{"formula": "ferroelectric Pca2_1 HfO2(001) film sandwiched between Ti-terminated TiN(111) electrodes under short-circuit conditions", "case": "8 cation planes thick, rock-salt TiN strained to fit the film, abrupt single-domain model, polarization counted from cubic fluorite, with 1/2 O removed and 1/2 F added for each outermost cation at its top interface", "xc": "LDA on r2SCAN+rVV10 geometries", "remark": "not checked against measurements", "difference in average electron barrier height of the two interfaces (polarization up minus down) [eV]": -0.24, "ΔE (P_up state minus P_down state) [J/m²]": -0.23}
{"formula": "a shorted capacitor of polar (Pca21) HfO2 (111) between Ru(0001) electrodes", "case": "6 cation planes thick, hcp Ru strained to fit the film, abrupt single-domain model, polarization counted from cubic fluorite, with 1/2 O added and 1/2 H added for each outermost cation at its top interface", "xc": "LDA on r2SCAN+rVV10 geometries", "remark": "not checked against measurements", "difference in average electron barrier height of the two interfaces (polarization up minus down) [eV]": -0.16, "ΔE (P_up state minus P_down state) [J/m²]": -0.31}
{"formula": "shorted capacitor of wurtzite Al0.67Sc0.33N (0001) on Mo(110) and under Ti-ended TiN(111)", "case": "8 cation planes thick, ordered alloy with zigzag chains of the rarer cation, bcc Mo and rock-salt TiN strained to fit the film, abrupt single-domain model", "xc": "TASK on r2SCAN+rVV10 geometries", "remark": "not checked against measurements; the top electrode is strained by up to 5.6%", "difference in average electron barrier height of the two interfaces (polarization up minus down) [eV]": 0.44}
{"formula": "a shorted capacitor of tetragonal (P4mm) PbTiO3 (001) between Rh(001) electrodes", "case": "16 cation planes thick, ending in TiO2 below and PbO above, fcc Rh strained to fit the film, abrupt single-domain model", "xc": "LDA on r2SCAN+rVV10 geometries", "remark": "not checked against measurements; carriers spilled into the film in r2SCAN+rVV10, so barriers and fields reflect a pinned band edge, not the interface", "difference in average electron barrier height of the two interfaces (polarization up minus down) [eV]": 0.49}
{"formula": "(001)-oriented ferroelectric PbZr0.5Ti0.5O3 film (P4mm) sandwiched between short-circuited iridium-terminated IrAl(001) electrodes", "case": "16 cation planes thick, ending in (Zr,Ti)O2 below and PbO above, ordered alloy, CsCl-type IrAl strained to fit the film, abrupt single-domain model", "xc": "RPBE on r2SCAN+rVV10 geometries", "remark": "not checked against measurements; the electrode is strained by up to 5.7%; sensitive to the k-mesh; carriers spilled into the film in r2SCAN+rVV10, so barriers and fields reflect a pinned band edge, not the interface", "difference in average electron barrier height of the two interfaces (polarization up minus down) [eV]": 0.58}
{"formula": "a shorted capacitor of wurtzite Al0.67Sc0.33N (0001) on Pt(111) and under Au(111)", "case": "8 cation planes thick, ordered alloy with zigzag chains of the rarer cation, fcc Pt and fcc Au strained to fit the film, abrupt single-domain model", "xc": "r2SCAN+rVV10", "remark": "not checked against measurements", "difference in average electron barrier height of the two interfaces (polarization up minus down) [eV]": -0.61, "ΔE (P_up state minus P_down state) [J/m²]": -0.22, "top-electrode bias that makes the up and down polarization states degenerate, to first order [V]": 0.11}
{"formula": "short-circuited Pt/o-Hf0.5Zr0.5O2/Pt heterostructure (polar Pca2_1 phase, all layers (111)-oriented)", "case": "6 cation planes thick, ordered alloy, fcc Pt strained to fit the film, abrupt single-domain model, polarization counted from cubic fluorite, with 1/2 N added for each outermost cation at its top interface", "xc": "TASK on r2SCAN+rVV10 geometries", "remark": "not checked against measurements; an electrode reconstructed", "difference in average electron barrier height of the two interfaces (polarization up minus down) [eV]": -0.43}
{"formula": "wurtzite Al0.67Sc0.33N(0001) capacitor with Ru(0001) electrodes under short-circuit boundary conditions", "case": "8 cation planes thick, ordered alloy with zigzag chains of the rarer cation, hcp Ru strained to fit the film, abrupt single-domain model, with 1/3 N added for each outermost cation at its top interface", "xc": "LDA on r2SCAN+rVV10 geometries", "remark": "not checked against measurements", "difference in average electron barrier height of the two interfaces (polarization up minus down) [eV]": -0.17, "ΔE (P_up state minus P_down state) [J/m²]": -1.10}
{"formula": "w-AlN(0001) capacitor (Pt(111) electrodes, shorted, V = 0)", "case": "8 cation planes thick, fcc Pt strained to fit the film, abrupt single-domain model, with 2/3 N added for each outermost cation at its top interface", "xc": "PBEsol on r2SCAN+rVV10 geometries", "remark": "not checked against measurements; an electrode reconstructed", "difference in average electron barrier height of the two interfaces (polarization up minus down) [eV]": -0.24, "ΔE (P_up state minus P_down state) [J/m²]": -0.94}
{"formula": "a shorted capacitor of polar (Pca21) Hf0.5Zr0.5O2 (001) between RuAl(110) electrodes", "case": "8 cation planes thick, ordered alloy, CsCl-type RuAl strained to fit the film, abrupt single-domain model, polarization counted from cubic fluorite, with 1/2 O removed for each outermost cation at its top interface", "xc": "r2SCAN+rVV10", "remark": "not checked against measurements", "difference in average electron barrier height of the two interfaces (polarization up minus down) [eV]": 0.05, "ΔE (P_up state minus P_down state) [J/m²]": 0.14, "top-electrode bias that makes the up and down polarization states degenerate, to first order [V]": -0.12}
{"formula": "a shorted capacitor of polar (Pca21) Hf0.5Zr0.5O2 (001) between Ta-ended TaN(111) electrodes", "case": "8 cation planes thick, ordered alloy, rock-salt TaN strained to fit the film, abrupt single-domain model, polarization counted from cubic fluorite, with 1/2 O removed for each outermost cation at its top interface", "xc": "RPBE on r2SCAN+rVV10 geometries", "remark": "not checked against measurements; an electrode reconstructed", "difference in average electron barrier height of the two interfaces (polarization up minus down) [eV]": -0.72, "ΔE (P_up state minus P_down state) [J/m²]": 0.26}
{"formula": "ferroelectric Pca2_1 HfO2(001) film sandwiched between Mo(110) electrodes under short-circuit conditions", "case": "8 cation planes thick, bcc Mo strained to fit the film, abrupt single-domain model, polarization counted from cubic fluorite, with 1/2 O removed for each outermost cation at its top interface", "xc": "PBEsol on r2SCAN+rVV10 geometries", "remark": "not checked against measurements", "difference in average electron barrier height of the two interfaces (polarization up minus down) [eV]": -0.64, "ΔE (P_up state minus P_down state) [J/m²]": 0.24}
{"formula": "w-Al0.67Sc0.33N(0001) capacitor (Mo(110) electrodes, shorted, V = 0)", "case": "8 cation planes thick, ordered alloy with zigzag chains of the rarer cation, bcc Mo strained to fit the film, abrupt single-domain model, with Ta in place of the metal of the electrode's first plane at its top interface", "xc": "LDA on r2SCAN+rVV10 geometries", "remark": "not checked against measurements", "difference in average electron barrier height of the two interfaces (polarization up minus down) [eV]": 0.11, "ΔE (P_up state minus P_down state) [J/m²]": 0.18}
{"formula": "shorted thin-film capacitor of wurtzite-structured Al0.67Sc0.33N(0001) with Ti-terminated TiN(111) as top and bottom electrodes", "case": "8 cation planes thick, ordered alloy with zigzag chains of the rarer cation, rock-salt TiN strained to fit the film, abrupt single-domain model, with 1/3 H added for each outermost cation at its top interface", "xc": "LDA on r2SCAN+rVV10 geometries", "remark": "not checked against measurements; the electrode is strained by up to 5.6%", "difference in average electron barrier height of the two interfaces (polarization up minus down) [eV]": -0.15, "ΔE (P_up state minus P_down state) [J/m²]": -0.46}